Simulation summary

orthorhombic MgSi$_2$B$_{12}$ (#62), temperature: 300 K
functional: r²SCAN
frequency below which heat is carried (50%): 123 cm-1
frequency below which heat is carried (90%): 291 cm-1